Formula & Case & Functional & Remark & In 1s BE shift (initial state only) vs. mean In BE of the defect-free film [eV] & Defect-induced initial-state shift in the In 1s binding energy of the same atom [eV] \\
\hline
a-InGaZnO$_{4}$ at a low density of 4.75 g/cm³ & In atom (bonded to 5 O; 3.74 Å from the defect) at an O vacancy holding two H (charge +2; as one H on metal and a hydroxyl; the missing O was bonded to 2 In, 1 Ga and 1 Zn; nearest metals Zn at 2.0 Å, Ga at 2.1 Å, In at 2.6 Å, In at 2.7 Å and Ga at 3.3 Å) & r²SCAN & not checked against measurements; a learned potential made the glass; without the cell's charged background, about 0.2 eV higher per unit of positive charge; with the core hole its sign may differ & 0.25 & 0.09 \\